r²SCAN gives Cs2CeCu3F12 (space group R-3m, rhombohedral) an effective density of states at the valence band edge at 300 K of 6.2e+20 per cm³, a ΔE to next VB (same spin) of 0.04 eV and an E_VBM − E_VBM(opposite spin) of 0.07 eV. r²SCAN gives Ca3Gd4O9 (space group R3, rhombohedral) a mn* parallel to the (001) plane of 1.1 mₑ and an electron effective mass along c of 3.6 mₑ. r2SCAN shifted to the HSE06 gap predicts that wurtzite BeSe has an optical absorption edge at 1 μm⁻¹ (direct transitions only) of 5.37 eV, a theoretical E_onset − Eg of 1.25 eV, an optical absorption edge at 10 μm⁻¹ (direct transitions only) of 5.61 eV, an α at 589 nm (direct transitions only) of 0.00 per μm and a photovoltaic efficiency limit of a 0.5 μm film from direct optical transitions of 0.0 %. r²SCAN gives BaCa2MgZn4 (space group R-3m, rhombohedral) a hyperbolic bandwidth of 0.00 eV and an average imaginary part of the interband relative permittivity (800–2500 nm) of 44. r²SCAN predicts that FrRhF6 (space group R-3, rhombohedral) has a minimum rhodium–fluorine bond distance d_min of 1.87 angstrom and a minimum francium–fluorine bond distance d_min of 3.17 angstrom. r²SCAN gives CaGaTaO5 (space group C2/c, monoclinic) a hole effective mass mh* at 5° to the [101] axis of 1.8 mₑ, a hole effective mass mh* at 11° to the [10−1] axis of 3.4 mₑ and a b-axis hole effective mass of 6.8 mₑ. r2SCAN+rVV10 gives Li2InSbBr6 (space group R-3, rhombohedral) an average volume of lithium atoms by Bader partitioning of 3.9 Å3, an average volume of indium atoms by Bader partitioning of 32.3 Å3, an average volume of antimony atoms by Bader partitioning of 20.2 Å3 and an average volume of bromine atoms by Bader partitioning of 38.4 Å3. r²SCAN predicts that YFe5Al (space group Pnma) has an Y 4d partial density of states at the Fermi level per eV per Y atom of 0.42, a Fe 3d partial density of states at the Fermi level per eV per Fe atom of 0.46 and an Al 3p partial density of states at the Fermi level per eV per Al atom of 0.31. r²SCAN predicts that SrSbO2I (space group Cmcm) has an average volume of strontium atoms by Bader partitioning of 18.3 Å3, an average volume of antimony atoms by Bader partitioning of 19.8 Å3, an average volume of oxygen atoms by Bader partitioning of 14.8 Å3 and an average volume of iodine atoms by Bader partitioning of 44.0 Å3. r²SCAN predicts that Sr2PtCu3Ge4 (space group P-4m2, tetragonal) has an atomic volume of 18.8 A^3/atom. r2SCAN+rVV10 predicts that BaCuSnAs2 (space group C2/m, monoclinic) has a Cu NQCC (absolute value) of 14.3 MHz, a frequency of the uppermost Cu NQR line of 7.47 MHz, an electric field gradient (EFG) Vzz at tin nuclei of -14.1 ×10²¹ V/m² and an electric field gradient asymmetry η at the tin nucleus of 0.80. r²SCAN gives Ca2Zn3AlGe4 (space group P-4m2, tetragonal) an Al NQCC (absolute value) of 4.52 MHz and a frequency of the uppermost Al NQR line of 1.36 MHz.